Simulation summary

BiLaO2Cl2 in P4mm, tetragonal; PET-OMAD-S (machine-learned potential); polycrystalline shear modulus in the Voigt-Reuss-Hill approximation: 25.09 GPa; E_Hill: 65.31 GPa; elastic modulus C11: 105.1 GPa; elastic modulus C12: 26.96 GPa; elastic modulus C13: 49.07 GPa; elastic modulus C33: 53.34 GPa
NbMo3S2Se6 in P3m1; HSE06+D3(BJ); atomic volume: 18.6 Å3/atom